Calculated properties

formula; space group; functional; result
TaSbO5; C2/c; r²SCAN; "conduction-band density-of-states effective mass 1.1 mₑ; CB effective density of states at 300 K 3e+19 cm⁻³; energy offset of the second conduction band from the first 0.61 eV; hole effective mass 1.9 mₑ; hole density-of-states effective mass 2.0 mₑ; valence-band effective DOS at 300 K 7.3e+19 cm⁻³"
Cs2Cu3PdF12; R-3m; r²SCAN; "ab-plane effective electron mass 2.5 mₑ; electron effective mass along [001] 8.5 mₑ"
Ba3CoTa2O9; P-3m1; HSE; calculated bandgap 3.70 eV
TaMnRuSi; F-43m; r²SCAN; calculated energy gap including spin-orbit interaction 0.00 eV